DFT results

MnRuO3(SO4) [P-3]; HSE06+D3; theoretical lowest direct bandgap 1.40 eV; volumetric mass density 4.57 g/cm3
tetragonal KV₂Te₂ [I4/mmm]; r2SCAN+rVV10; maximum local magnetic moment 1.88 μ_B; magnetization 0.00 T; Fermi-level spin polarization magnitude 0.00 %; energy of the lowest non-ferromagnetic order relative to the ferromagnetic state -115 meV per magnetic atom
orthorhombic Cu₂ZrRuO₆ [Pmn2₁]; r²SCAN; heat of formation -1.71 eV atom⁻¹
orthorhombic SrNi₄Si [Pnma]; r²SCAN; volume per atom 14.8 Å3/atom
Cu3Mn4VTe8 [P-42m]; r2SCAN+rVV10; bulk modulus K 23 GPa
monoclinic YTiO₃ [Cc]; r2SCAN+U (remark: not an altermagnet); spin polarisation of the current along its most favourable direction 0.00 %; largest altermagnetic band splitting 0.00 eV; average altermagnetic spin splitting 0.000 eV
monoclinic Ga₂Ge₃N₄ [P2₁]; r²SCAN; volumetric mass density 5.53 g/cm3; energy relative to competing phases 65 meV per atom; E_coh 4.34 eV atom⁻¹
ZnGa2SiO6 [Pbcm]; r²SCAN; theoretical band gap 3.64 eV
hexagonal tantalum monoarsenide (TaAs) [P6̄m2]; r2SCAN+rVV10; net spin moment 0.00 μ_B/atom
triclinic CuWNO₆ [P1̄]; r2SCAN+rVV10; heat of formation -1.24 eV atom⁻¹
trigonal ScCoBi₇ [P3]; r2SCAN+rVV10; volume per atom 30.9 Å3/atom
La2RhSe [R-3m]; r²SCAN; net spin moment 0.00 μ_B/atom
KCrSe2 [Fd-3m]; HSE06; theoretical band gap 1.27 eV
tetragonal Ti₅Co₈Cu₂In₅ [I4/m]; r²SCAN (remark: the magnetic order is undecided); maximum local magnetic moment 1.44 μ_B; magnetization 0.00 T; Fermi-level spin polarization magnitude 0.00 %; energy of the lowest non-ferromagnetic order relative to the ferromagnetic state -4 meV per magnetic atom
monoclinic Mo₄RhB₄ [C2/m]; r²SCAN; volumetric mass density 9.03 g/cm3; energy relative to competing phases 90 meV per atom; E_coh 6.26 eV atom⁻¹; total density of states (TDOS) at EF 0.44 per eV per atom
Sn5W8O22 [P63/m], no spin; r2SCAN+rVV10; volumetric mass density 8.49 g/cm3; E_coh 6.21 eV atom⁻¹
tetragonal MnInAl₂ [I4/mcm]; r²SCAN; net spin moment 0.00 μ_B/atom
orthorhombic Fe₃Co₃Ir₂ [Amm2]; r²SCAN; volumetric mass density 12.11 g/cm3; energy relative to competing phases 69 meV per atom; E_coh 5.40 eV atom⁻¹; total density of states (TDOS) at EF 0.61 per eV per atom
monoclinic Mn₇C [C2/m]; r²SCAN; maximum local magnetic moment 3.83 μ_B; magnetization 0.00 T; Fermi-level spin polarization magnitude 0.00 %; energy of the lowest non-ferromagnetic order relative to the ferromagnetic state -149 meV per magnetic atom
SrGa2As2O7 [R32]; r²SCAN; shear modulus of elasticity 22 GPa; modulus of elasticity 59 GPa
orthorhombic Zn₃HfO₅ [Pbcm]; r²SCAN; heat of formation -2.21 eV atom⁻¹
orthorhombic Mn₁₃Si₂ [Cmmm]; r²SCAN; volume per atom 13.2 Å3/atom
triclinic Mg₂Ti₂Se₅ [P1]; r2SCAN+rVV10; volume per atom 20.6 Å3/atom
triclinic MgSiTeO₅ [P1̄]; r2SCAN+rVV10; volumetric mass density 4.29 g/cm3; energy relative to competing phases 13 meV per atom; E_coh 5.29 eV atom⁻¹
Ag2SiO3 [Cmc21], (100) surface; r²SCAN; VBM depth below vacuum 5.93 eV
cubic PrCd₃ [Fm3̄m], (211) surface plane; PBEsol; E_vac − EF 3.54 eV
trigonal FePdTeO₆ [P312]; r2SCAN+U; volume per atom 11.3 Å3/atom
tetragonal ordered Sr₀.₅Ca₀.₅S [I4₁/amd]; AFQMC on the volume (with the RPA's size correction and r2SCAN's curve); V0 (AFQMC) 25.08 Å3/atom; auxiliary-field QMC bulk modulus B 60 GPa
tetragonal NbV₃Cr₄Al₄ [P4mm]; r²SCAN; bulk modulus K 121 GPa
orthorhombic CaLa₂ZrSe₆ [Pnnm]; r²SCAN; heat of formation -2.10 eV atom⁻¹
trigonal Ni₁₂Al₁₁Si [P3̄m1], (112̄0) surface plane, spin-restricted; r²SCAN; surface energy per unit area 1.70 J/m²
hexagonal BaYO(BO₃) [P6̄m2]; r²SCAN; heat of formation -3.28 eV atom⁻¹